Simulation summary

Formula & Symmetry & System & experimental value & Functional & Remark & Static relative permittivity \\
\hline
trigonal InScN₂ & P3m1 & - & - & PBEsol & doubtful & 13.9 \\
GaAl2PAs2 & I-4m2 & - & - & PBEsol & - & 12.4 \\
ZnAlInSe4 & I-4 & - & - & PBEsol & - & 10.5 \\
TiSiC2 & R3m & - & - & PBEsol & - & 20.1 \\
MgZnSe2 & R3m & - & - & PBEsol & - & 8.8 \\
cubic NiYSb & F4̄3m & at 1.5 GPa & - & PBEsol & - & 20.9 \\
B1 BaS & - & at 1 GPa & BaS (Fm-3m) at ambient pressure: static permittivity 11.3 & LDA & - & 13.8 \\
trigonal ZnCdBeTe₃ & P3m1 & - & - & PBEsol & doubtful & 10.9 \\
trigonal InSc₂N₃ & P3̄m1 & - & - & PBEsol & - & 44.8 \\
trigonal Al₂GaAsP₂ & P3m1 & - & - & PBEsol & - & 11.7 \\
tetragonal HgBeS₂ & P4̄m2 & - & - & PBEsol & doubtful & 15.5 \\
rhombohedral GaBP₂ & R3m & - & - & PBEsol & doubtful & 11.6 \\
K4HF3 & Pm-3m & - & - & PBEsol & - & 6.4 \\
TaNb3Ru4Sb4 & P-43m & - & - & PBEsol & doubtful & 35.6 \\
trigonal ScIn₂N₃ & P3̄m1 & - & - & PBEsol & doubtful & 40.0 \\
Li4Zn4AsP3 & P-43m & - & - & PBEsol & doubtful & 15.7 \\
rhombohedral Al₄P₃As & R3m & - & - & PBEsol & - & 10.8 \\
rhombohedral Al₄C₃ & R3̄m & +1% (0001) biaxial strain, out-of-plane dimension fixed & - & PBEsol & - & 18.0 \\
monoclinic Al₂GaP₂Sb & Cm & - & - & PBEsol & doubtful & 12.9 \\
tetragonal PbCdSe₂ & P4̄m2 & - & - & PBEsol & doubtful & 12.6 \\
GaBPSb & P3m1 & - & - & PBEsol & doubtful & 12.2 \\
cubic SrF₂ & Fm3̄m & - & static permittivity 6.45 (single crystal, 300 K, at 8.5 GHz) & PBEsol & - & 7.1 \\
tetragonal In₂AlP₂As & I4̄m2 & - & - & PBEsol & doubtful & 13.9 \\
Ba4TeSe3 & Pm-3m & - & - & PBEsol & - & 15.0 \\
cuprite Cu₂O & - & at 15 GPa & Cu2O (Pn-3m) at ambient pressure: static permittivity 7.1 & PBEsol & doubtful & 14.0 \\
NaCl-type KBr & - & - & static permittivity 5 (single crystal, 293 to 298 K, at 1 kHz) & PBE & - & 5.7 \\
LiCuGa2Te4 & I-4 & - & - & PBEsol & doubtful & 12.8 \\
NaLiN2O6 & R-3 & - & - & PBEsol & - & 6.2 \\
tetragonal Zn₂MgSSe₂ & I4̄m2 & - & - & PBEsol & - & 8.9 \\
InBN2 & P-4m2 & - & - & PBEsol & doubtful & 18.3 \\
2H-SiC & P63mc & +3% biaxial strain in the (0001) plane & unstrained SiC (phase not stated): static permittivity 9.7 (substrate material) & PBEsol & - & 10.9 \\
YGaN2 & P3m1 & - & - & PBEsol & doubtful & 14.3 \\